First-principles data

Within r2SCAN, HfCuSn [F-43m] is found to have a heat of formation of -0.21 eV per atom.
Within r2SCAN+rVV10, Sr2P2Se6 [P21/c] is found to have a heat of formation of -1.14 eV per atom.
Na₂O₄Te [P2/c, #13] was studied in r2SCAN, where its magnetic moment equals 0.00 Bohr magnetons per atom.
Within r2SCAN, Rh3Be2 [I4/mmm] is found to have a magnetic moment of 0.00 Bohr magnetons per atom.
Within G0W0 with spin-orbit coupling, Br₃K [R3̄m, #166] is found to have a theoretical band-gap energy of 4.02 eV.
LaCo2B2C [I4/mmm] was studied in r2SCAN, where its maximum local magnetic moment equals 1.21 μB, its saturation magnetic polarisation Js equals 0.00 T, its magnitude of the spin polarisation of the Fermi-level density of states equals 0.0 % and its lowest energy among non-FM spin configurations, referenced to FM equals -43 meV per magnetic atom.
Within PBEsol, LuMg₂Ni [Fm3̄m, #225] is found to have a crystallographic density Dx of 6.37 g/cm^3 and a density of states at the Fermi level of 0.66 per eV per atom.
CuLuSn [F4̄3m, #216] was studied in phonons alone in PBEsol, at 300 K, where its electron mean free path at room temperature equals 22.5 nm.
Within rev-vdW-DF2, NaOH·H2O [Pc] is found to have a crystallographic density Dx of 1.86 g/cm^3 and an energy relative to the most stable decomposition products of 12 meV/atom. When NaOH(H2O) (Pbca) is measured, the density is 1710 kg/m³.
Within r2SCANh, CaC2-type LuC2 [I4/mmm] is found to have a crystallographic density Dx of 8.64 g/cm^3. In experiments on LuC2 (I4/mmm), the density is 8.728 g/cm³ (X-ray).
CsCl-type HfOs was studied in PBEsol, where its resistivity of a square wire of width 8 nm at room temperature, including spin-orbit coupling equals 30.8 μΩ cm.
Within r2SCAN+rVV10, AuLi₃Te₂ [R3̄c, #167] (remark: without LO-TO splitting) is found to have a highest-frequency Γ mode without LO–TO splitting of 306 1/cm.
CsTe₂ [C2, #5] was studied in r2SCAN+rVV10, where its crystallographic density Dx equals 4.53 g/cm^3, its energy relative to the most stable decomposition products equals 79 meV/atom and its cohesive energy equals 2.63 eV per atom.
Within r2SCAN+rVV10, I₂Te [C2/m, #12] is found to have a magnetic moment of 0.00 Bohr magnetons per atom.
Within r2SCAN+rVV10, Heusler Pd2HfAl [Fm-3m] is found to have a crystallographic density Dx of 10.77 g/cm^3, an energy relative to the most stable decomposition products of 1 meV/atom, a cohesive energy of 5.66 eV per atom and a density of states at the Fermi level of 0.54 per eV per atom.
As₂Sc₃Te [P3̄m1, #164] was studied in r2SCAN+rVV10, where its magnetic moment equals 0.00 Bohr magnetons per atom.
Cl₃NaSn [Pnma, #62] was studied in r2SCAN, of the electrons alone, at long wavelengths, where its birefringence equals 0.030 and its refractive index (RI) equals 1.899.
LiOZn [R3̄m, #166] was studied in rev-vdW-DF2, where its heat of formation equals -1.34 eV per atom.
GeLi₂S₄Sn [I4̄2m, #121] was studied in r2SCAN, where its V/N equals 20.4 Å3/atom.
AlC₄Ta₅ [R3̄m, #166] was studied in r2SCAN, where its heat of formation equals -0.61 eV per atom.
Within r2SCAN, Li2CuSiP [Pmm2] is found to have a magnetic moment of 0.00 Bohr magnetons per atom.
Within Boltzmann equation in r2SCAN, YAgO2 [R-3m] (temperature: 300, grain: 20) is found to have a directionally averaged lattice thermal conductivity κL at room temperature from the r2SCAN phonon BTE of 15.69 W m⁻¹ K⁻¹, a minimum principal component of κph(300 K) from the BTE at the r²SCAN level of 13.47 W m⁻¹ K⁻¹, a r2SCAN Boltzmann-transport lattice thermal conductivity anisotropy (highest/lowest direction) at room temperature of 1.50, a r2SCAN Boltzmann-equation mean phonon linewidth relative to frequency at room temperature of 2.2 %, a relative coherence contribution to the lattice thermal conductivity at room temperature (BTE, r2SCAN) of 1 % and a κL (r2SCAN, T = 300 K, grain size 20 nm) of 5.4 W m⁻¹ K⁻¹.
BaP₂Rh₂ [I4/mmm, #139] was studied in r2SCAN+rVV10, where its V/N equals 19.6 Å3/atom.
BaBiPt [P6̄m2, #187] was studied in r2SCAN, where its heat of formation equals -0.89 eV per atom.